Simulation summary

Q: What does rev-vdW-DF2 give for cleavage of the Al(C2H5)–dmap bond of adsorbed Al(C2H5)(dmap) on the Al-terminated (100) surface of NiAl (dmap: 1-dimethylamino-2-propoxide) (remark: this method missed its lab check)?
A: The E_a from the adsorbed reactant is 0.43 eV.

Q: What does r2SCAN+rVV10//rev-vdW-DF2 give for the step in which adsorbed Cu(dmap)2 gives adsorbed Cu(CH3N(CH3)CH2CH(CH2)O)(dmap) and adsorbed H on Al-terminated θ-CuAl2(001) precovered by 5.5 C2H5 per square nanometre (1.83 nm² cell, dmap: 1-dimethylamino-2-propoxide) (remark: the same calculation in rev-vdW-DF2 missed its lab check on clean surfaces' barriers; the surface itself rearranges; the layer rearranges into a higher form than its reference, and a lower one may exist; an adsorbed state may be short-lived; it may split as it lands)?
A: The E_a from the adsorbed reactant is 1.85 eV.

Task: estimate the optB88-vdW//rev-vdW-DF2 result for the reaction Rh(C2H4)2(Cp)* → Rh(cyclo[CCHCHCHCH])(C2H4)2* + H* on Rh(211) precovered with 7.3 CO per nm² (lateral cell area: 1.78 nm²) (remark: the same calculation in rev-vdW-DF2 missed its lab check on clean surfaces' barriers; an adsorbate's ring lies on the surface, and has nearly left its metal; an adsorbed state may be short-lived).
Answer: E_a from the adsorbed reactant 0.57 eV

Task: estimate the r2SCAN+rVV10//rev-vdW-DF2 result for the reaction Ru(cymene)(tmm)* → Ru(cyclo[C(C(CH3)2)CHCHC(CH3)CHCH])(tmm)* + H* on Ru(0001) precovered with 7.5 CO per nm² (1.59 nm² cell, cymene: p-cymene, tmm: trimethylenemethane) (remark: the same calculation in rev-vdW-DF2 missed its lab check on clean surfaces' barriers; the barrier may be far too high, as the path may not begin at the reactant's lowest pose).
Answer: E_a from the adsorbed reactant 0.77 eV and transition-state destabilisation relative to the clean surface, both energies referenced to the gas (positive = less stable) 0.63 eV

Q: What does RPBE//rev-vdW-DF2 give for HCOOH* dissociation to CHOH* + O* on C6H6/Mo(110) with 1.7 C6H6 species/nm² (lateral cell area: 1.75 nm²) (remark: the barrier may be too high, as the path starts above the reactants' lowest state)?
A: The E_a from the adsorbed reactant is 0.38 eV and the transition-state energy relative to the separately adsorbed products is 1.46 eV.

Task: estimate the r2SCAN+rVV10//rev-vdW-DF2 result for acetylacetonate release IrO(acac)* → IrO* + acac* on iridium (100) (acac: acetylacetonate) (remark: the same calculation in rev-vdW-DF2 missed its lab check; the barrier may be too low, as DFT didn't follow the whole path).
Answer: E_a from the adsorbed reactant 1.08 eV

Q: What does rev-vdW-DF2 give for the reaction MoF5* → MoF4* + F* on Si-terminated tetragonal MoSi2(112) precovered with 5.6 I per nm² (1.24 nm² cell) (remark: this method missed its lab check on clean surfaces' barriers; the surface itself rearranges; the layer rearranges into a higher form than its reference, and a lower one may exist; the search may have missed a lower arrangement of the layer; further bonds break past the saddle)?
A: The E_a from the adsorbed reactant is 0.51 eV and the E_TS relative to the gas-phase reactant is -0.47 eV.

Q: What does r2SCAN+rVV10//rev-vdW-DF2 give for splitting of chemisorbed MoBr2 into adsorbed MoBr and a bromine adatom on Si-terminated Mo5Si3(110) (remark: the same calculation in rev-vdW-DF2 missed its lab check)?
A: The E_a from the adsorbed reactant is 1.46 eV.

Task: estimate the rev-vdW-DF2 result for the reaction HfCpNCl2* → HfNCl2* + (Cp)* on Hf/N-terminated HfN(100) (remark: this method missed its lab check; the saddle is mainly another motion than the bond's breaking).
Answer: E_a from the adsorbed reactant 1.83 eV

Task: estimate the optB88-vdW//rev-vdW-DF2 result for the reaction Ni(cyclo[C(CHCH3)CHCHCHCH])* → Ni* + cyclo[C(CHCH3)CHCHCHCH]* on Al-terminated Ni2Al3(10-11) (remark: the same calculation in rev-vdW-DF2 missed its lab check; the surface itself rearranges).
Answer: E_a from the adsorbed reactant 1.27 eV

Task: estimate the optB88-vdW//rev-vdW-DF2 result for the cyclo[C(CH2CH3)(SiCl2)CHCHCHCH]* → cyclo[C(CH2CH3)(SiCl)CHCHCHCH]* + Cl* step on NiSi(010) (mixed Ni/Si termination, axes b < a < c) (remark: the same calculation in rev-vdW-DF2 missed its lab check; the saddle has no imaginary mode on a rigid slab).
Answer: E_a from the adsorbed reactant 0.34 eV

Task: estimate the r2SCAN+rVV10//rev-vdW-DF2 result for CoI2* dissociation to CoI* + I* on the CoSi2(110) surface exposing both Co and Si (remark: the same calculation in rev-vdW-DF2 missed its lab check; DFT didn't follow the whole path; the top lies below the separated reactants or products).
Answer: E_a from the adsorbed reactant -0.12 eV